First-principles data

crystal, space group, theory, remark, result
Sc2BiTe, No. 160, r2SCAN+rVV10, -, absorptive part of the interband relative permittivity at 0.5 eV 12; absorptive part of the interband relative permittivity at 0.75 eV 22; absorptive part of the interband relative permittivity at 1 eV 16; absorptive part of the interband relative permittivity at 1.25 eV 8.9; absorptive part of the interband relative permittivity at 1.5 eV 9.9; absorptive part of the interband relative permittivity at 2 eV 13
Ta2Co2Au, No. 127, DFT-r2SCAN, -, average Bader charge of Ta 1.30 e; average Bader charge of Co -0.83 e; average Bader charge of Au -0.94 e
Rb2MoO2F4, No. 36, DFT-r2SCAN, -, electric field gradient Vzz at Mo 12.6 ×10²¹ V/m²; ηQ(Mo) 0.71; Mo NQCC (absolute value) 6.73 MHz; maximum molybdenum nuclear quadrupole resonance (NQR) frequency 1.87 MHz; electric field gradient Vzz at O 5.77 ×10²¹ V/m²; ηQ(O) 0.30
Sr5Ca24, No. 217, DFT-r2SCAN, -, magnetization M 0.00 μ_B/atom
Rb2PdP2, No. 63, r2SCAN+rVV10, -, Rb 4p electron count per atom (filled states) 6.0; occupied Rb 4p band center relative to the valence band maximum -12.16 eV; Pd 4d electron count per atom (filled states) 9.2; occupied Pd 4d band center relative to the valence band maximum -2.70 eV; P 3p electron count per atom (filled states) 3.9; occupied P 3p band center relative to the valence band maximum -2.75 eV
Y2Rh2Zn, No. 15, DFT-r2SCAN, -, volume-normalized absorption cross section of a small nanosphere in water (400–700 nm) 14 μm²/μm³; volume-normalized absorption cross section of a small nanosphere in water (700–1350 nm) 5.7 μm²/μm³
TbPaGe2O8, No. 119, DFT-r2SCAN, -, Ge–O nearest-neighbor distance 1.75 Å; Pa–O nearest-neighbor distance 2.24 Å; Tb–O nearest-neighbor distance 2.28 Å
Tb2OS2, P21/c, DFT-HSE06, 4f levels left out, "calculated smallest direct band-gap energy Eg,dir 3.60 eV"
Rb2NaReO4, I-4, r2SCAN shifted to the HSE06 gap, -, refractive index extrapolated to infinite wavelength 1.85; high-frequency dielectric constant 3.41; n(589 nm) 1.90; optical birefringence (λ → ∞) 0.081; Δn at 589 nm 0.080; V-number 17
CeS2Cl2, No. 12, r2SCAN+rVV10, -, Bader volume averaged over Ce sites 17.6 Å^3; Bader volume averaged over S sites 27.9 Å^3; Bader volume averaged over Cl sites 29.9 Å^3
GaAl2SnSe6, C2/c, r2SCAN+rVV10 shifted to the HSE06 gap, -, refractive index at 589 nm in a direction 12° from the a axis 2.45; index of refraction at 589 nm for light polarized almost perpendicular to the ac-plane 2.63; RI at 589 nm (33° from the c axis) 2.99
Zr2Ru, No. 63, DFT-r2SCAN, -, shear elastic modulus 66.7 GPa; modulus of elasticity 173 GPa; Poisson's ratio ν 0.29; volumetric mass density 8.23 g/cm3; bulk modulus under hydrostatic loading 139 GPa; universal anisotropy factor AU 0.33
Ba2ZrSe2S2, No. 139, r2SCAN+rVV10 shifted to the HSE06 gap, -, calculated onset–gap separation (E_onset − E_gap) 0.94 eV; photon energy hν at the 10 per micron onset of direct absorption 2.39 eV; α at 589 nm (direct transitions only) 1.3 per μm; photovoltaic efficiency limit of a 0.5 μm film from direct optical transitions 15.8 %
SrNi2P, No. 166, DFT-r2SCAN, -, absorptive part of the interband relative permittivity at 0.5 eV 13; absorptive part of the interband relative permittivity at 0.75 eV 9.1; absorptive part of the interband relative permittivity at 1 eV 8.4; absorptive part of the interband relative permittivity at 1.25 eV 8.1; absorptive part of the interband relative permittivity at 1.5 eV 10; absorptive part of the interband relative permittivity at 2 eV 9.8
CsCrGe2Br8, P-3, r2SCAN+U+rVV10, -, saturation magnetisation μ_0M_s 0.095 T
FrRu2O8, No. 166, DFT-r2SCAN, -, volume-normalized absorption cross section of a small nanosphere in water (400–700 nm) 0.56 μm²/μm³; volume-normalized absorption cross section of a small nanosphere in water (700–1350 nm) 0.07 μm²/μm³
AgRuO4, P-1, DFT-r2SCAN, -, formation enthalpy -0.63 eV per atom
Rb2LaBiTe4, P2/m, DFT-HSE06, -, "calculated smallest direct band-gap energy Eg,dir 2.22 eV; calculated band gap including spin-orbit coupling 1.40 eV; calculated Eg^dir (with SOC) 1.55 eV"
ZrAuAl, No. 189, DFT-r2SCAN, -, volume 18.6 Å3/atom
Rb3HBrCl, P21/m, r2SCAN+rVV10, -, Rb–H nearest-neighbor distance 2.83 Å; Rb–Cl nearest-neighbor distance 3.27 Å; Rb–Br nearest-neighbor distance 3.45 Å
Mg3Au4, I4/mmm, DFT-r2SCAN, -, plasma frequency 7.54 eV; √⟨v_F²⟩ 12.1 ×10⁵ m/s; figure of merit ρ0λ 10.9 ×10⁻¹⁶ Ω m²; plasma frequency along the direction where it is lowest 7.35 eV; maximum Drude plasma frequency 7.64 eV; figure of merit ρλ along the optimal transport axis 10.4 ×10⁻¹⁶ Ω m²
Y12Cu5Al, No. 71, DFT-r2SCAN, -, formation enthalpy -0.18 eV per atom
LaRh4In6, No. 121, DFT-r2SCAN, -, average Bader charge of La 1.48 e; average Bader charge of Rh -0.91 e; average Bader charge of In 0.36 e
BaAu4Al4, I4/m, DFT-r2SCAN, -, absorptive part of the interband relative permittivity at 0.5 eV 31; absorptive part of the interband relative permittivity at 0.75 eV 35; absorptive part of the interband relative permittivity at 1 eV 33; absorptive part of the interband relative permittivity at 1.25 eV 30; absorptive part of the interband relative permittivity at 1.5 eV 27; absorptive part of the interband relative permittivity at 2 eV 29
Sr2Ga2Al, No. 12, DFT-r2SCAN, -, "L* value 74; a* 2; CIELAB b* (+ yellow, − blue) 5; C* 5"
C12H22CdN4O14, No. 2, r2SCAN+rVV10 shifted to the HSE06 gap, -, photon energy hν at the 1 per micron onset of direct absorption 4.37 eV; calculated onset–gap separation (E_onset − E_gap) 0.01 eV; photon energy hν at the 10 per micron onset of direct absorption 4.42 eV; α at 589 nm (direct transitions only) 0.00 per μm; photovoltaic efficiency limit of a 0.5 μm film from direct optical transitions 0.0 %
Nb2Zn3Ga3, No. 47, DFT-r2SCAN, -, absorptive part of the interband relative permittivity at 0.5 eV 20; absorptive part of the interband relative permittivity at 0.75 eV 17; absorptive part of the interband relative permittivity at 1 eV 15; absorptive part of the interband relative permittivity at 1.25 eV 14; absorptive part of the interband relative permittivity at 1.5 eV 15; absorptive part of the interband relative permittivity at 2 eV 15
InTa(PO4)2(SO4), No. 9, DFT-r2SCAN, -, formation enthalpy -2.25 eV per atom
Ba3Ag2Te4, No. 12, DFT-HSE06, -, "calculated smallest direct band-gap energy Eg,dir 2.28 eV; calculated band gap including spin-orbit coupling 1.79 eV; calculated Eg^dir (with SOC) 2.06 eV"
RbNa2RhH6, No. 164, DFT-r2SCAN, -, average Bader charge of Rb 0.83 e; average Bader charge of Na 0.85 e; average Bader charge of Rh 0.06 e; average Bader charge of H -0.43 e
LaCrIrO6, P-31c, r2SCAN+U, -, Ir–O nearest-neighbor distance 1.94 Å; Cr–O nearest-neighbor distance 1.95 Å; La–O nearest-neighbor distance 2.44 Å
FeGa2Al6, No. 189, DFT-r2SCAN, -, d ln μ/d ln V of the magnetic moment μ 2.90; bulk modulus under hydrostatic loading 87.2 GPa